1. CoNiC2 (Pm): DFT (PBEsol) average distance from the C site to the atoms in its nearest-neighbour shell 1.979 angstrom
2. tungsten trioxide (P6/mmm): r2SCAN meta-GGA reflectance R at λ = 589 nm 31.11 %, real part of the complex refractive index at 589 nm 3.377, extinction coefficient k at 589 nm 0.671, real part of the complex refractive index at 193 nm 1.472, extinction coefficient k at 193 nm 1.028; vs observed: WO3 (P21/c): refractive index = 2.5 (single crystal, 298 K, mean of principal indices, modified Chaulnes method)
3. RbMnTe2 (I-4m2): SCAN+rVV10 formation energy per atom -0.68 eV per atom
4. Mg6Rh8ZnCd (Cmmm): MACE-MPA-0 (machine-learned potential) formation energy per atom -0.42 eV per atom
5. C2H6N10O2 (P-1), -1% (001) biaxial strain: B1WC calculated minimum direct energy gap 4.718 eV
6. FeCoIn (P3m1): PET-OMat-S (machine-learned potential) lowest zone-centre optic mode frequency (negative when imaginary) 111.4 cm-1
7. SnO2 (Ama2): TASK CBM effective mass 0.55 m_e; vs observed: SnO2 (P42/mnm): electron mass = 0.3 m_e (density-of-states)
8. InGaAlN3 (Pmm2), Pmm2 atomic arrangement with 20% mixed pairs: evGW@r²SCAN calculated E_gap 2.00 eV